Ni4Sn12Sr [Im-3] / r2SCAN / nearest-neighbour bond length d(Ni–Sn) 2.56 angstrom / nearest-neighbour bond length d(Sr–Sn) 3.49 angstrom
AuLuNi4 [F-43m] / r2SCAN / Lu 5d PDOS at E_F (states/eV/Lu atom) 0.48 / Lu 4f PDOS at E_F (states/eV/Lu atom) 0.007 / Ni 3d PDOS at E_F (states/eV/Ni atom) 1.00 / Au 5d PDOS at E_F (states/eV/Au atom) 0.093
Nb2NiPd [P4/mmm] / r2SCAN / reflectance at 450 nm 55 % / reflectance at 550 nm 59 % / reflectance at 633 nm 68 % / reflectance at 650 nm 69 %
C14H10N2O5Zn [P2/c] / r2SCAN+rVV10 / ⟨V_Bader⟩(N) 14.1 Å³ / ⟨V_Bader⟩(H) 5.4 Å³ / ⟨V_Bader⟩(Zn) 9.8 Å³ / ⟨V_Bader⟩(C) 9.9 Å³ / ⟨V_Bader⟩(O) 15.8 Å³
C13H20O7 [P21] / r2SCAN+rVV10 / energy offset between the first and second valence bands 0.00 eV
Hf2Ni9Zn [P4/mmm] / r2SCAN / site-projected magnetic moment of Hf -0.03 μ_B
ErNi4B [P6/mmm] / r2SCAN / G-modulus 86.1 GPa / Young's modulus 223 GPa / Poisson's ratio σ 0.29 / ρ_calc 9.57 g/cm3 / inverse volume compressibility 180 GPa / universal anisotropy index A^U 0.05
Ho2Sb5 [P21/m] / r2SCAN+rVV10 / occupation n_5d per Ho atom 2.2 / barycentre of the filled part of the Ho 5d band referenced to the Fermi energy -2.65 eV / occupation n_5s per Sb atom 1.6 / barycentre of the filled part of the Sb 5s band referenced to the Fermi energy -9.31 eV / occupation n_5p per Sb atom 3.4 / barycentre of the filled part of the Sb 5p band referenced to the Fermi energy -2.86 eV
Y2CoIrSi4 [Amm2] / r2SCAN / ε_2^inter(3 eV) 11 / ε_2^inter(5 eV) 9.0
RbS4TiV [Cm] / r2SCAN / m_e* along c 0.50 m_0 / electron effective mass along the b axis 1.2 m_0 / electron effective mass perpendicular to the bc plane 26 m_0
I8Mn2Rb3 [R-3m] / r2SCAN+U+rVV10 / site-projected magnetic moment of Mn 4.38 μ_B
Ac2BiHO [I-4m2] / r2SCAN / solar absorptance α_s (opaque) 66 % / light transmittance τ_v of a 10 nm layer 37 % / width of the hyperbolic region 0.00 eV / average interband ε₂ between 800 and 2500 nm 1.3
Au4Ca3Sr [P4/mmm] / r2SCAN / worst-axis ρ_0λ 10.6 ×10⁻¹⁶ Ω m²
Ag2HgI4 [I-4] / r2SCAN+rVV10 / in-plane electron effective mass m*_ab 0.27 m_0 / m_e* along c 0.29 m_0
CuGaIrPt [F-43m] / r2SCAN / ε_2^inter(0.5 eV) 15 / ε_2^inter(0.75 eV) 19 / ε_2^inter(1 eV) 25 / ε_2^inter(1.25 eV) 26 / ε_2^inter(1.5 eV) 26 / ε_2^inter(2 eV) 18
Co2Sn2Th [P4/nmm] / r2SCAN / calculated band gap in the presence of spin-orbit coupling 0.00 eV
F4FrMo [P4/mbm] / r2SCAN+U / occupation n_4d per Mo atom 3.8 / normalized first moment of the occupied Mo 4d projected density of states about the VBM -2.43 eV / occupation n_2p per F atom 5.7 / normalized first moment of the occupied F 2p projected density of states about the VBM -4.20 eV
MnNbO6V [Pca21] / r2SCAN+U / net magnetic moment μ 0.6 μ_B/atom
Cs4CeTh3S8 [R-3m] / r2SCAN+rVV10 / site-projected magnetic moment of Ce 1.07 μ_B / site-projected magnetic moment of Th 0.03 μ_B
RbS5SiTa [P-1] / r2SCAN+rVV10 / elastic tensor component C24 -6.9 GPa / elastic tensor component C25 0.8 GPa / elastic tensor component C26 -1.8 GPa / elastic tensor component C34 -20.6 GPa / elastic tensor component C35 0.5 GPa / elastic tensor component C36 -1.0 GPa
As2BaLaS6 [P21/c] / r2SCAN + SOC / VB spin splitting 0.00 meV / linear spin-splitting coefficient for holes 0.00 eV Å / energy separation of the spin-split conduction bands 0.00 meV / conduction-band spin-splitting constant α 0.00 eV Å
K4ScPa3Te8 [R-3m] / r2SCAN+rVV10 / largest sphere-integrated spin magnetic moment 1.45 μ_B
CuF6Ir [C2/c] / r2SCAN+U / average QTAIM charge of Cu 1.48 e / average QTAIM charge of Ir 2.21 e / average QTAIM charge of F -0.62 e
12H-Ba6Cr2Na2O17Ru2 / r2SCAN / average QTAIM charge of Na 0.88 e / average QTAIM charge of Ba 1.62 e / average QTAIM charge of Cr 2.05 e / average QTAIM charge of Ru 2.01 e / average QTAIM charge of O -1.15 e